{"compound": "orthorhombic titanium tantalum carbide TiTa2C2", "space_group": "Immm", "method": "HSE06", "bulk modulus [GPa]": 239}
{"compound": "tetragonal yttrium scandium indium nitride YSc2In2N5", "space_group": "I4/mmm", "method": "SevenNet-0 (machine-learned potential)", "bulk modulus [GPa]": 178}
{"compound": "monoclinic sodium silver gold selenide NaAgAu2Se2", "space_group": "C2/m", "method": "PET-OMat-S (machine-learned potential)", "bulk modulus [GPa]": 13}
{"compound": "rhombohedral indium gallium antimonide In2Ga3Sb5", "space_group": "R3m", "method": "PET-OMAD-S (machine-learned potential)", "bulk modulus [GPa]": 45}
{"compound": "cubic intermetallic NiSn2", "space_group": "Fm-3m", "method": "SevenNet-0 (machine-learned potential)", "bulk modulus [GPa]": 77}
{"compound": "hexagonal lanthanum palladium silicide LaPdSi", "space_group": "P-6m2", "method": "vdW-DF-cx", "remark": "doubtful: it relaxed to a cell whose proportions differ from the given one's by over 8%", "bulk modulus [GPa]": 87}
{"compound": "Ag2HfI6", "space_group": "R-3", "method": "PET-OMat-S+D3(BJ) (machine-learned potential)", "bulk modulus [GPa]": 18}
{"compound": "Zr5Al", "space_group": "Cmmm", "method": "EAM (force field)", "bulk modulus [GPa]": 87}